Task: estimate the r²SCAN result for RhInGa2 in Cmcm.
Answer: wavelength of the dip in R(λ) 550 nm and R_min at the reflectivity dip 51 %

Task: estimate the r2SCAN shifted to the HSE06 gap result for CsTaN2 in I-42d.
Answer: long-wavelength index of refraction 2.31, optical permittivity ε_opt 5.36, refractive index at 589 nm 2.47, long-wavelength refractive-index anisotropy 0.004, birefringence value (Δn) at λ = 589 nm 0.005 and ν_d 10

Q: What does r2SCAN+rVV10 give for ScTa₂S₆ in C2/m?
A: The ρλ product along the least favorable axis is 213 ×10⁻¹⁶ Ω m².

Task: estimate the r²SCAN result for Ni₇GaSb₂As₂ in I4/mmm.
Answer: Bader volume averaged over Ni sites 12.2 Å3, Bader volume averaged over Ga sites 11.2 Å3, Bader volume averaged over Sb sites 22.2 Å3 and Bader volume averaged over As sites 20.2 Å3

Task: estimate the r²SCAN result for Nb₄Rh₃Ir in Pmmm.
Answer: average interband contribution to Im(ε) in the 800–2500 nm range 24

Q: What does r2SCAN+U shifted to the HSE06 gap give for SnVO₄ in I4₁md?
A: The photon energy at which the direct absorption coefficient reaches 1 μm⁻¹ is 2.98 eV, the theoretical absorption onset relative to the band gap is 0.23 eV, the photon energy at which the direct absorption coefficient reaches 10 μm⁻¹ is 3.89 eV, the direct-transition absorption coefficient α(589 nm) is 0.00 per μm and the ideal solar conversion efficiency of a 0.5 micron thick PV cell without phonon-assisted absorption is 5.5 %.

Q: What does r²SCAN give for Sr3Ag2 in R-3?
A: The plasma frequency is 2.48 eV, the Fermi velocity v_F (rms) is 3.67 ×10⁵ m/s, the bulk resistivity × electron mean free path is 31.3 ×10⁻¹⁶ Ω m², the smallest intraband plasma frequency is 2.28 eV, the largest principal value of ω_p is 2.84 eV and the product of bulk resistivity and mean free path (ρ_0λ) along the optimal axis is 25.6 ×10⁻¹⁶ Ω m².

Task: estimate the r2SCAN+rVV10 result for RbRhIrSb₂ in I-4m2.
Answer: DOS at E_F 0.30 per eV per atom

Task: estimate the r²SCAN result for Sc₂Hf₃Fe₂ in C2/m.
Answer: largest sphere-integrated spin magnetic moment 1.33 Bohr magnetons

Task: estimate the r²SCAN result for La₂O₃ (lanthanum sesquioxide) in R-3.
Answer: band-gap shift per unit pressure 27.3 meV/GPa, theoretical dE_g/d ln V -2.32 eV, theoretical direct-gap volume deformation potential a_V -1.44 eV and bulk modulus 84.9 GPa
Measurements on La2O3 (A-type hexagonal, P-3m1) find a bulk modulus of 113 GPa.

Q: What does r2SCAN+rVV10 give for ScInTe₃ in Cmc2₁?
A: The CBM effective mass is 0.52 mₑ.

Q: What does HSE give for LaIrO₅ in P-1?
A: The theoretical E_g^dir is 1.18 eV.

Q: What does r²SCAN give for Ba₂HfTiN₄ in P4mm?
A: The energy offset between the first and second valence bands is 0.00 eV.

Task: estimate the r²SCAN result for Sc₄Sb₂AsS in P2/m.
Answer: ε_1 at 633 nm 6.9 and dielectric loss factor ε″ at 633 nm wavelength 11

Task: estimate the r²SCAN result for Li₂ZnGeO₄ (lithium zinc orthogermanate) in Pc.
Answer: O 2p electron count per atom (filled states) 5.2 and DOS-weighted average of E − E_VBM over occupied O 2p states -1.97 eV

Task: estimate the r²SCAN result for LaCuGe in P-6m2.
Answer: intensity reflection coefficient at 450 nm 42 %, intensity reflection coefficient at 550 nm 43 %, intensity reflection coefficient at 633 nm 43 % and intensity reflection coefficient at 650 nm 43 %